Calculations on the reaction Ru(CH2CHCH2)2(cod)* → Ru(CH2CHCH2)2* + cod* on Ru(0001) precovered with 1.9 CH2CHCH2 per nm² (1.59 nm² cell, cod: 1,5-cyclooctadiene) with rev-vdW-DF2 (remark: DFT didn't follow the whole path; the saddle is mainly another motion than the bond's breaking) yield a TS Ru···C distance (bond cleavage) of 2.63 Å, a ν‡ (magnitude of the imaginary frequency, fixed slab) of 68 cm⁻¹, a net Bader charge of the adsorbate at the transition state of -0.53 e and a zero-point vibrational energy correction to the forward reaction barrier of -0.20 eV. With rev-vdW-DF2, we obtain for Ir(c-CCHCHCHCH)(CH<sub>2</sub>CHCHCH<sub>2</sub>)* → Ir(CH<sub>2</sub>CHCHCH<sub>2</sub>)* + c-CCHCHCHCH* on Ir(100) (remark: this method missed its lab check; an adsorbate's ring lies on the surface, and has nearly left its metal) a transition-state energy relative to the adsorbed reactant of 0.73 eV. With HSE06//r2SCAN+rVV10, we obtain for the reaction O(surface) + Br2(g) → 2 Br(surface) + 1/2 O2(g) on initially bare tetragonal SrTiO3(001), TiO2-ended, after replacing 5.0 O per nm² by 2 Br each (1.21 nm² cell) (remark: not checked against measurements; a rebuilt layer, which a real surface needn't reach) a coverage-averaged reaction energy, 0 → this coverage of 0.26 eV. With optB86b-vdW on r2SCAN geometries, we obtain for Rh diffusing by the vacancy mechanism in TaB<sub>2</sub> in P6/mmm (on Ta's site, paired with a vacancy of Ta) (remark: not checked against measurements; activation energies built on it missed their lab check) a migration energy in the (001) plane of 4.56 eV, an upper limit on the migration energy for diffusion in all three dimensions of 7.66 eV and a highest saddle-point energy for solute jumps, relative to the most stable solute–vacancy pair of 1.38 eV. Calculations on a Se<sub>N</sub> center in wurtzite AlN in P6<sub>3</sub>mc (charge 0, spin 1/2, about Cs symmetry, nucleus: Al with 3 N at 1.88 to 1.89 Å, 1 Se at 2.36 Å and 2 Al at 2.62 to 2.64 Å, with the most spin) with hybrid DFT (HSE06) yield a spin density integrated over the atom's Voronoi cell of 0.291 electrons, a s-orbital spin population in the atom's PAW sphere of 0.029 electrons, a spin-up minus spin-down p occupation in the atom's PAW sphere of 0.069 electrons and a d-projected spin magnetization within the atom's PAW sphere of 0.024 electrons. Calculations on N<sub>O</sub>-N<sub>O</sub> in o-HfO<sub>2</sub> in Pca2<sub>1</sub> (charge +3, at a 3-fold site of O and a 4-fold site of O, C1 symmetry, local vibrational mode: the only one, mainly a stretch of N-N) with DFT (r2SCAN) (remark: its lab check passed, but had no case like this) yield a harmonic vibrational wavenumber of 1922 cm⁻¹ and a harmonic wavenumber ν̃ with both of the defect's nitrogen-14 atoms replaced by nitrogen-15 of 1857 cm⁻¹. Calculations on the gas-phase protolysis ScCl3 + CH3SH → Sc(CH3S)Cl2 + HCl with collision-limit rate theory on ωB97M-V//ωB97X-D3(BJ) (remark: this method missed its lab check on rates; no saddle was found, and the real rate may be far lower) yield a decadic logarithm of an upper limit on the reaction rate constant in cm³ per molecule per second at 100 °C in the high-pressure limit of -20.1, a decadic logarithm of an upper limit on the reaction rate constant in cm³ per molecule per second at 200 °C in the high-pressure limit of -17.9, a decadic logarithm of an upper limit on the reaction rate constant in cm³ per molecule per second at 300 °C in the high-pressure limit of -16.5 and a decadic logarithm of an upper limit on the reaction rate constant in cm³ per molecule per second at 400 °C in the high-pressure limit of -15.5. With r2SCAN+rVV10, we obtain for a gain peak (mostly the O-H stretch of OH bonded to Si) in the infrared difference spectrum (after less before, reacting groups only, field normal to the surface, 20 cm-1 line width) of the step O-HfCl3* + HCOOH → O-HfCl2(O2CH)* + HCl (earlier: HfCl4 binds at O-H and loses Cl as HCl) on (101)-oriented alpha-cristobalite SiO<sub>2</sub> with 4.9 Q3 Si-OH surface sites per nm² (1.6 nm² cell) (remark: not checked against measurements; the product may have lower forms) an increase in I<sub>IR</sub> per cell, reported as one line of the same peak amplitude of 5.7 km/mol. With hybrid DFT (HSE06), we obtain for Ru on Si's site in 4H-SiC in P63mc (4H polytype, charge -1, spin 1/2, on the hexagonal site of Si, about Cs symmetry, nucleus: Ru with 4 C at 2.00 to 2.07 Å, part of the defect and with the most spin) a spin density integrated over the atom's Voronoi cell of 0.462 electrons, a s-orbital spin population in the atom's PAW sphere of 0.002 electrons, a spin-up minus spin-down p occupation in the atom's PAW sphere of 0.030 electrons and a d-projected spin magnetization within the atom's PAW sphere of 0.351 electrons. Calculations on an O vacancy with added F (charge +1; 2.3 Å into the amorphous HfO2 from the interface; nearest its centre are F at 0.0 Å, In at 2.2 Å and Hf at 2.3 Å) in a stack of amorphous HfO<sub>2</sub> on an amorphous In<sub>2</sub>O<sub>3</sub> substrate with PBEsol on HSE06 geometries (remark: atoms' shifts narrowly missed their lab check; one small model of the interface) yield a defect-induced O 1s XPS binding energy shift in the initial-state approximation for the one atom of the lower-valued of 2 types located 2.9 Å from the center of the defect of 0.09 eV, a defect-induced O 1s XPS binding energy shift in the initial-state approximation for the one atom of the higher-valued of 2 types located 2.9 Å from the center of the defect of 0.24 eV, a defect-induced O 1s core-level binding-energy shift without final-state effects, for an individual atom 3.0 Å from the defect centre of 0.28 eV, a defect-induced Hf 4f core-level binding-energy shift without final-state effects, for an individual atom 3.0 Å from the defect centre of 0.04 eV, a defect-induced Hf 4f core-level binding-energy shift without final-state effects, for an individual atom 3.3 Å from the defect centre of 0.08 eV and a defect-induced O 1s XPS binding energy shift in the initial-state approximation for the one atom of the lower-valued of 2 types located 3.8 Å from the center of the defect of 0.09 eV. Calculations on P<sub>Si</sub>-Al<sub>Si</sub> in HfSiO<sub>4</sub> in I4<sub>1</sub>/amd (charge -1, spin 1/2, about C1 symmetry, nucleus: O with 1 P at 1.60 Å and 2 Hf at 2.24 to 2.27 Å, 1.6 Å from the atom with the most spin) with DD-PBE0 on HSE06 geometries (remark: this charge is never the stable one) yield an isotropic part of the ¹⁷O hyperfine tensor of -15.4 MHz, an axial component of the ¹⁷O hyperfine tensor, (A∥ − A<sub>iso</sub>)/2 of -3.89 MHz, a ¹⁷O quadrupole coupling constant of -5.99 MHz and a spin density integrated over the atom's Voronoi cell of 0.023 electrons. With HSE06 ΔSCF on r2SCAN+rVV10 geometries, we obtain for a surface O atom (bonded to 3 Zr, and to Hf of the adsorbate; 0.8 Å below the adsorbate-free surface's top heavy atom) beside intact adsorbed Hf(NMe2)4 on ZrO<sub>2</sub>(-111) (monoclinic, hydroxylated, bridging OH at 4.5 nm⁻²) (coverage 0.75 per nm²) (remark: its lab check passed, but had no case like this; a bond of the surface opens) an O 1s core ionization energy (relative to the vacuum level of the surface with no adsorbate, calibrated using one experimental peak) of 534.65 eV and an O 1s binding energy shift relative to the substrate peak of 0.01 eV.